compound	space group	case	theory	remark	ΔQ (+1/0) [amu^½ Å]	maximum displacement of any atom between the q = +1 and q = 0 geometries [Å]
monoclinic HfO2	P21/c	Ir on Hf's site, net spin 0 μB at charge +1 and 1 μB at charge 0	DFT-r2SCAN	the spin is unsure	3.53	0.35